First-principles data

| Crystal | Space group | System | Theory | Remark | Result |
|---|---|---|---|---|---|
| Si2CN4 | Aea2 | silicon interstitial | HSE06 | - | ε(+4/+2) − E_v 0.36 eV; E_c − ε(+4/+2) 5.43 eV; ε(+2/0) − E_v 2.36 eV; E_c − ε(+2/0) 3.43 eV; ε(0/-1) − E_v 3.41 eV; E_c − ε(0/-1) 2.38 eV |
| YVO4 | I41/amd | Si on V's site | HSE06 | further charges may be stable | ε(0/-1) − E_v 0.99 eV; E_c − ε(0/-1) 3.58 eV |
| SnB4S7 (010) surface | Pmn21 | top layer Sn, then B2S2 | r2SCAN | - | E_CBM − E_SS (lowest unoccupied surface state) 0.80 eV; average surface stress (f_xx + f_yy)/2 (positive in tension) -0.2 N/m |
| LaNiO4 (011) surface | P-1 | top layer O, then LaNi, from the bulk band edges | r²SCAN+U | - | conduction band minimum below the vacuum level 4.2 eV |
| chalcopyrite InGaP2 | I-42d | neutral Ga vacancy, Ga-rich | r2SCAN | ends as P on Ga's site beside a vacancy of P | E_form 4.1 eV |
| BeSiAsP | I212121 | vacant beryllium site, under the most favorable growth conditions for the defect | r²SCAN with HSE06 band edges | further charges may be stable | formation energy for E_F in the middle of the band gap 2.33 eV |
| V3Ga2MgO8 (110) surface | C2/m | top layer V, then Ga, from the bulk band edges | r2SCAN | - | conduction band minimum below the vacuum level 3.9 eV |
| β-Si3N4 | - | germanium on the silicon site paired with titanium on the silicon site | PBE0 | Ge_Si–Ti_Si(-3) has rearranged away from the named sites; some electrons of Ge_Si–Ti_Si(-3) may be the host's own | ε(-1/-3) − E_v 5.40 eV |
| Ca3SeS2 | P-3m1 | nitrogen on the sulfur site, under the most favorable growth conditions for the defect | r²SCAN with HSE06 band edges | - | formation energy for E_F in the middle of the band gap 1.35 eV |
| NbLi7O6 | R3 | - | r²SCAN with HSE06 band edges | The perfect crystal gains by a distortion that a defect or a carrier set off in another calculation, so it is probably unstable at 0 K, and these numbers are for the undistorted form | p-type Fermi-level pinning energy relative to the valence band maximum 2.22 eV; depth of the n-type pinning level below E_C 0.89 eV |
| MoCrF6 (11-20) surface | R-3 | top layer F, then F and F, from the bulk band edges | r²SCAN+U | - | VBM depth below vacuum 7.4 eV |
| CoP2 | P21/c | arsenic on the phosphorus site, 4e site at (0.34, 0.63, 0.13), most favorable growth conditions for the defect | r²SCAN with HSE06 band edges | - | formation energy for E_F in the middle of the band gap 0.11 eV |